Calculated properties

- a-SiO$_{2}$ with OH coverage of 4.1 nm⁻², C atom (in CH3; bonded to 3 H, and to Si of the surface) of reacted AlMe3 (split into C2H6Al (on O) and CH3 (on Si)), at a coverage of 0.69/nm²: r²SCAN+rVV10 (remark: one small patch, and a learned potential made the glass; the surface is metastable, as it has a lower form; other products may be lower) bonded C–H distance 1.09 Å, adsorbate–surface C–Si bond length 1.82 Å, perpendicular height above the outermost heavy atom of the adsorbate-free substrate 0.7 Å
- a (100) superlattice of rutile TiO2 and SiO2, 3 and 1 cation planes in turn, stress-free, space group P2/m: LDA (remark: not checked against measurements) calculated band-gap energy 1.48 eV
- polar orthorhombic (Pca21) ZrO2 with Ge on 6.25% of the cation sites, (001) film at +1% biaxial strain, one quasi-random Zr30Ge2O64 cell, single domain, axis 1 the long one and 3 along the polarization as counted from fluorite: PBEsol (remark: not checked against measurements) elastic constant C$_{44}$ 73 GPa, elastic constant C$_{55}$ 48 GPa, elastic constant C$_{66}$ 85 GPa
- hydroxylated monoclinic ZrO2(-111), with 4.5 bridging OH per nm², reaction O-H* + MoCl5 → O-MoCl4* + HCl at a full inhibitor layer of (dimethylamino)trimethylsilane (bound by SiMe3(NMe2) + H* → SiC3H9* + C2H7N; 3.0 per nm²), less one molecule per cell,, 1.33 nm² cell, gas at 10 Pa: transition-state theory on HSE06-D3(BJ)//r²SCAN+rVV10 (remark: not checked against measurements; from a constrained structure, not a true saddle; with estimated vibrations) log10(net TOF / s⁻¹) at 250 °C, without competing reactions 4.1, log10(net TOF / s⁻¹) at 400 °C, without competing reactions 4.1, log10(net TOF / s⁻¹) at 550 °C, without competing reactions 4.0
- Mg at the Σ7 (321)[-111] symmetric tilt grain boundary in bcc Mo, one solute atom per 0.93 nm²: r2SCAN (remark: only its sign was checked against measurements) Rice-Wang change in work of separation per solute atom, solute at its most stable site on either fracture surface (negative if embrittling) -1.29 eV, Δ(2γ_int), solute at its most stable site on either fracture surface -0.22 J m⁻²
- gaseous TaMeCl2, name: dichloro(methyl)tantalum: binary-encounter-Bethe (BEB) theory on Hartree-Fock orbitals with an ωB97M-V threshold (remark: not checked against measurements; Hartree-Fock's electronic state may differ from DFT's; a ground state's spin is unsure) total ionisation cross section σ$_{ion}$ for 50 eV electrons 13.3 Å², total ionisation cross section σ$_{ion}$ for 70 eV electrons 13.9 Å², total ionisation cross section σ$_{ion}$ for 100 eV electrons 13.3 Å², total ionisation cross section σ$_{ion}$ for 200 eV electrons 10.4 Å², total ionisation cross section σ$_{ion}$ for 500 eV electrons 5.98 Å², total ionisation cross section σ$_{ion}$ for 1000 eV electrons 3.60 Å²
- reaction Co(acac)* → Co* + acac* on Si-terminated CoSi2(111), acac: acetylacetonate: r²SCAN+rVV10//rev-vdW-DF2 (remark: this method puts whole depositions too far uphill) reaction energy for separately adsorbed reactants and products -0.31 eV
- amorphous gallium zinc oxide with an atomic Ga:Zn ratio of 1:2, O atom (bonded to 3 Ga; 3.18 Å from the defect) at an O vacancy holding one H (charge +1; as H on metal; the missing O was bonded to 2 Ga and 1 Zn; nearest metals Ga at 1.7 Å, Zn at 2.9 Å, Ga at 3.0 Å, Zn at 3.4 Å and Zn at 3.4 Å): HSE06 on r²SCAN geometries (remark: such values missed their lab check; a learned potential made the glass) ¹⁷O NMR quadrupolar coupling parameter C_Q 4.60 MHz
- amorphous Ga$_{2}$O$_{3}$, O atom (bonded to 3 Ga at 1.83 to 1.98 Å) (the higher in coupling of 2 such), pristine structure from quench run 1: r2SCAN (remark: such values missed their lab check; a learned potential made the glass) ¹⁷O NMR quadrupolar coupling parameter C_Q 5.97 MHz, η (EFG) 0.53
- wurtzite Al0.75Sc0.25N with Y on 16.7% of the cation sites, (0001) film at 0% biaxial strain, one quasi-random Al28Sc12Y8N48 cell, uniform polarization reversal through the layered hexagonal structure: PBEsol (remark: not checked against measurements) polarization reversal barrier 191.7 meV per formula unit, energy of the switched state referenced to the as-built state, dopants staying on the same sites -1.5 meV per formula unit
- amorphous In2O3, In atom (bonded to 6 O; 3.91 Å from the defect) at an O vacancy (charge +2; the missing O was bonded to 3 In; nearest metals In at 2.1 Å, In at 2.1 Å, In at 2.3 Å, In at 3.5 Å and In at 3.6 Å): LAK on r²SCAN geometries (remark: such values missed their lab check, which had only other elements; a learned potential made the glass; includes a lasting rearrangement of the glass) C_Q (e²qQ/h) of ¹¹⁵In 211 MHz
- amorphous indium zinc oxide with an atomic In:Zn ratio of 1:3, In atom (bonded to 5 O at 2.00 to 2.25 Å), pristine structure from quench run 2: HSE06 on r²SCAN geometries (remark: such values missed their lab check, which had only other elements; a learned potential made the glass) C_Q (e²qQ/h) of ¹¹⁵In -332 MHz
- otherwise H-terminated 4H-SiC(0001), reaction SiH3Cl(g) → SiH3* + Cl* (dissociative adsorption) at two neighbouring top atoms (bare Si and bare Si), in-plane supercell area 0.98 nm²: RPBE//r²SCAN+rVV10 (remark: r2SCAN+rVV10 missed its lab check on barriers; a spin crossing wasn't calculated; its electronic state is in doubt) activation barrier relative to the adsorbed state 0.27 eV, transition state energy with respect to the isolated reactants 0.43 eV, reverse activation energy 2.68 eV, overall barrier height, largest energy difference between any state and a later, higher one 0.43 eV
- RhSi (P2$_{1}$3), free-standing wire, 0.59 nm across and running along [110],, 14-atom Rh$_{7}$Si$_{7}$ repeat unit: r2SCAN (remark: not checked against measurements) energy per atom relative to the bulk crystal at 0 K 1.151 eV per atom, surface excess energy based on nominal area at 0 K 2.11 J m⁻²
- insertion reaction TaBr$_{5}$ + SiH$_{2}$ → Ta(SiH$_{2}$Br)Br$_{4}$ in the gas phase: r²SCAN-D4//ωB97X-D3(BJ) (remark: the same calculation in ωB97M-V missed its lab check on transition metals' reaction enthalpies; the bond is only partly broken in the product) enthalpy of reaction at 298 K -221.0 kJ mol⁻¹
- zinc-blende AlAs (F-43m), Ga on Al's site, with the pure elements as reservoirs: HSE06 (remark: not checked against measurements) defect formation energy with E$_{F}$ halfway between the VBM and CBM 0.34 eV, defect charge state q (E$_{F}$ at midgap) 0.00 e, formation energy (charge 0, Fermi level at VBM) 0.34 eV